DFT results

Cs4TlCa3Br12 (space group Im-3m, No. 229) by r2SCAN+rVV10 => formation energy -1.98 eV per atom